First-principles data

crystal; symmetry; system; functional; remark; result
Ta2N; P-3m1; (10-10) surface, 10.8 Å film; PBE; -; DOS near E_F (about ±0.2 eV) 0.608 states/eV per atom
TiNbO4; I-4m2; -; PBEsol; -; "DOS near E_F (about ±0.2 eV) 0.575 states/eV per atom; spin polarization around the Fermi energy 57.96 %; maximum spin magnetic moment on a single atom 0.406 μB"
rock-salt nickelous oxide; -; (110) surface plane, 7.2 Å thick film; LDA; doubtful; DOS near E_F (about ±0.2 eV) 1.006 states/eV per atom
Ti2AgCu; P4mm; (110) surface plane, 4.5 Å thick film; PBEsol; -; DOS near E_F (about ±0.2 eV) 1.286 states/eV per atom
omega-phase zirconium; -; (0001) surface plane, 14.5 Å thick film; PBEsol; -; DOS near E_F (about ±0.2 eV) 1.098 states/eV per atom
MnCo2O6; C2/m; -; PBE+D3(BJ); -; "DOS near E_F (about ±0.2 eV) 0.741 states/eV per atom; spin polarization around the Fermi energy -34.18 %; maximum spin magnetic moment on a single atom 2.658 μB"
MnS2 (manganese disulphide); Pa-3; (001) surface plane, 5.5 Å thick film; LDA; doubtful; "DOS near E_F (about ±0.2 eV) 0.245 states/eV per atom; spin polarization around the Fermi energy -89.14 %"
MoReS4; Pm; sheet, 1 layer; LDA; -; DOS near E_F (about ±0.2 eV) 0.519 states/eV per atom
hcp lutecium; -; (0001) surface plane, 5.5 Å thick film; PBE; -; DOS near E_F (about ±0.2 eV) 2.782 states/eV per atom
Sr2CuO2Br2; I4/mmm; -; PBE; -; DOS near E_F (about ±0.2 eV) 0.125 states/eV per atom
hcp elemental lead; -; (0001) surface plane, 8.8 Å thick film; PBE; -; DOS near E_F (about ±0.2 eV) 0.953 states/eV per atom
NiHI; P63/mmc; (11-20) surface, 8.8 Å film; vdW-DF; -; DOS near E_F (about ±0.2 eV) 0.720 states/eV per atom